DFT results

Calculations on the reaction CH3CH(CH3)OH* → CH3C(CH3)OH* + H* on Ru(0001) precovered with 1.9 (EtCp) per nm² (1.59 nm² cell) with rev-vdW-DF2 (remark: this method missed its lab check on clean surfaces' barriers) yield an activation energy from the adsorbed reactant of 1.04 eV.

Calculations on the gas-phase reaction MoOF4 → MoOF3 + F with r²SCAN-D4//PBE0-D3(BJ) yield a reaction enthalpy at 298 K of 464.3 kJ/mol.

With r²SCAN+rVV10, we obtain for the etch reaction 1/2 Cr2O3(s) + 3 Hhfac(g) → Cr(hfac)3(g) + 1.5 H2O(g) of Cr2O3(s) (R-3c) a ΔE_overall per atom removed of -0.72 eV.

Calculations on the gas-phase addition reaction of MoO2I2 with H2 giving MoH(O)(OH)I2 with ωB97M-V//ωB97X-D3(BJ) yield an Eckart tunnelling factor κ at 100 °C for the highest TS of 19, an Eckart tunnelling factor κ at 200 °C for the highest TS of 4.2, an Eckart tunnelling factor κ at 300 °C for the highest TS of 2.5 and an Eckart tunnelling factor κ at 400 °C for the highest TS of 1.9.